Computed values

When Pb3STe2 (Immm) (+3% biaxial strain in the (010) plane) is calculated with GLLB-SC (remark: doubtful), the m_e* is 0.19 m0.

When B2Al4N3As3 (P3m1) is calculated with r2SCAN, the E_form is -0.4 eV per atom.

When BaGd2Se3 (No. 12) is calculated with MACE-MPA-0 (machine-learned potential), the Hill-averaged shear modulus G_H is 32.22 GPa, the Young's modulus E in the Hill approximation is 81.47 GPa, the Poisson's ratio (Voigt–Reuss–Hill average) is 0.264, the aggregate compressional wave velocity V_P is 3.872 km/s, the speed of sound (shear waves, polycrystal) is 2.191 km/s and the θ_D from the mean sound velocity is 237.8 K.

When scheelite SrWO4 (I41/a) is calculated with AK13 (remark: doubtful), the orientationally averaged effective hole mass (harmonic average) is 3.350 m0.

When SnSi5C2 (No. 25) is calculated with r²SCAN+rVV10, the electronic density of states near the Fermi level (within about 0.2 eV) is 0.242 states/eV per atom.

We ran SOGGA on Gd2Ni8SiGe (No. 71) and found that its net magnetization is 1.2 Bohr magnetons per atom.

When C6H5NSe3 (No. 11) (at p = 1 GPa) is calculated with r²SCAN+D3(BJ), the V/N is 14 Å³ per atom.

When La4Ir3Si (No. 25) (at p = 3 GPa) is calculated with vdW-DF-cx, the calculated band gap E_g is 0.0 eV.

When Mg4MnCd3S4Te4 (No. 8) is calculated with LAK, the maximum atom-resolved spin moment is 4.424 μ_B.

We ran optB88-vdW on Mn2Ru4SiGe (No. 123) and found that its calculated band gap E_g is 0.0 eV.

When NpAl3 (Pm-3m) is calculated with SCAN+rVV10 (remark: not the ground state), the electronic density of states near the Fermi level (within about 0.2 eV) is 2.073 states/eV per atom, the mean Fermi speed is 1.251 10⁵ m/s, the spin polarization near the Fermi level is 77.93 % and the maximum atom-resolved spin moment is 3.808 μ_B. In experiments on it, the ordered moment is 1.2 μB (AuCu3 type, for Np, neutron diffraction or Mössbauer).

We ran HSE06 on PtWS4 (No. 166) (remark: doubtful: it includes the strain energy of another functional's geometry) and found that its E_form is -0.4 eV per atom.

When FeCoNi2B4 (No. 6) (uniaxial strain ε = -3% along [100]) is calculated with r2SCAN, the V/N is 8 Å³ per atom.

When ZnSc2GeO6 (No. 123) (same cell size and shape as ZnIn2GeO6) is calculated with r2SCAN, the electronic density of states near the Fermi level (within about 0.2 eV) is 0.140 states/eV per atom.

When Mg3CuZn2CdSi2 (Amm2) is calculated with PET-MAD-S 1.6 (machine-learned potential), the Hill-averaged shear modulus G_H is 30.40 GPa, the Young's modulus E in the Hill approximation is 80.07 GPa, the Poisson's ratio (Voigt–Reuss–Hill average) is 0.317, the aggregate compressional wave velocity V_P is 4.906 km/s, the speed of sound (shear waves, polycrystal) is 2.540 km/s and the θ_D from the mean sound velocity is 328.8 K.

When Ag7Ni2 (No. 69) is calculated with WC (remark: doubtful: it includes the strain energy of another functional's geometry), the relative energy vs. the I4/mmm polymorph is 20.37 meV atom⁻¹.

We ran PET-OMat-S (machine-learned potential) on MgCd5S2Te4 (No. 156) and found that its E_form is -0.6 eV per atom.

We ran MACE-MPA-0 (machine-learned potential) on NiAs-type ScTe (uniaxial strain ε = -1.6% along [11-20]) and found that its V/N is 25 Å³ per atom.

We ran HSE06 on ZnGa2S2TeSe (P1) and found that its strong-absorption onset (α = 10 μm⁻¹) is 3.362 eV, its reflectivity at 589 nm is 20.50 %, its real part of the complex refractive index at 589 nm is 2.655, its 589 nm extinction coefficient is 0.000, its real part of the complex refractive index at 193 nm is 2.591 and its 193 nm extinction coefficient is 1.917.

When CsIn4I5 (No. 166) is calculated with PBEsol0, the bulk modulus B_0 is 16 GPa.

We ran r2SCAN on SrCaMoO5 (P1) and found that its m_e* is 4.04 m0.

We ran rSCAN on YRh4Si6 (No. 121) and found that its electronic density of states near the Fermi level (within about 0.4 eV) is 0.288 states/eV per atom.

When BaCuSnF6 (No. 5) is calculated with MS2, the maximum atom-resolved spin moment is 0.782 μ_B.

We ran HSE06 on ZrNbPd12Sb2 (No. 139) and found that its calculated band gap E_g is 0.0 eV.

When Tl2YBiS4 (No. 2) is calculated with HSE06 (remark: doubtful: it includes the strain energy of another functional's geometry), the E_form is -0.8 eV per atom.

When In2B2PAs3 (No. 8) is calculated with HSE06, the calculated band gap E_g is 0.4 eV.

We ran WC on IrSbTe (No. 31) (remark: doubtful: it includes the strain energy of another functional's geometry) and found that its E_form is -0.4 eV per atom.

When MgCd6ZnS8 (No. 111) is calculated with TM, the calculated band gap E_g is 1.5 eV.

When Co3Al4 (No. 139) is calculated with PBEsol, the E_form is -0.3 eV per atom.

We ran HSE06 on V2WMn2 (No. 166) (remark: doubtful: a missing or small moment may come from starting with too little spin, or none) and found that its electronic density of states near the Fermi level (within about 0.2 eV) is 0.537 states/eV per atom.

When V2CrS4Se2 (No. 156) is calculated with LDA (remark: doubtful: it includes the strain energy of another functional's geometry), the E_form is -0.9 eV per atom.

When ReFe2Si3 (Cmmm) is calculated with vdW-DF2 (remark: doubtful: it includes the strain energy of another functional's geometry), the E_form is 0.1 eV per atom.